First-principles data

Within r2SCAN meta-GGA, Y2AuB2 (Cmmm) is found to have a net spin magnetic moment including spin–orbit interaction of 0.42 μB per formula unit.
Na3LiU2Se6 (C2/m) was studied in r2SCAN+rVV10, where its U local moment equals 2.03 μB.
AsPSnZn (#9) was studied in r2SCAN meta-GGA, where its valence-band separation E_v1 − E_v2 equals 0.00 eV.
O1-LiS₂Ti was studied in r2SCAN meta-GGA, where its worst-axis ρ_0λ equals 112 ×10⁻¹⁶ Ω m² and its transport spin polarisation equals 45 %.
Co₃Fe₃Ga₂ (#47) was studied in r2SCAN meta-GGA, where its magnetic moment per atom equals 1.51 μB/atom.
Ge₄Ir₂La₃Pd₂ (#71) was studied in r2SCAN meta-GGA, where its d_NN(Ir–Ge) equals 2.47 Å, its d_NN(Pd–Ge) equals 2.51 Å, its d_NN(La–Ge) equals 3.25 Å and its d_NN(La–Pd) equals 3.25 Å.
Ga₅IrY₃ (#189) was studied in r2SCAN meta-GGA, where its shear modulus equals 64.9 GPa, its E-modulus equals 159 GPa, its Poisson's ratio ν equals 0.22, its density equals 7.57 g/cm3, its hydrostatic bulk modulus equals 95.1 GPa and its universal anisotropy equals 0.23.
Ca₂Ga₃Ir₄Zn (#115) was studied in r2SCAN meta-GGA (remark: metallic, and in good metals electrons carry most of the heat), where its Pugh's ductility index (B/G) equals 4.12, its compressional wave velocity equals 4.08 km/s, its transverse speed of sound equals 1.75 km/s, its Debye sound velocity v_D equals 1.97 km/s, its Debye temperature (Θ_D) equals 224 K and its minimum phonon thermal conductivity equals 0.61 W/(m K).
Within HSE06 hybrid DFT, CaRh₂Si₂ (#139) is found to have a calculated E_gap of 0.00 eV.
Ge₄Ni₃Y₂Zn (#115) was studied in r2SCAN meta-GGA, where its shear modulus equals 56.0 GPa, its E-modulus equals 146 GPa, its Poisson's ratio ν equals 0.30, its density equals 7.27 g/cm3, its hydrostatic bulk modulus equals 122 GPa and its universal anisotropy equals 0.30.
Within r2SCAN shifted to the HSE06 gap, F₈OsTl₃ (#186) is found to have a RI (long-wavelength limit) of 1.95, an optical dielectric constant of 3.80, a RI at 589 nm of 1.80, a birefringence in the long-wavelength limit of 0.118, a double refraction for 589 nm light of 0.101 and a direct absorption edge (α = 1 μm⁻¹) of 1.71 eV.
C₈H₁₂N₂S₂Zn₂ (#36) was studied in r2SCAN+rVV10 shifted to the HSE06 gap, where its index of refraction along a at a wavelength of 589 nm equals 2.03, its refractive index along the b axis at 589 nm equals 1.89 and its refractive index n_c at 589 nm equals 2.04.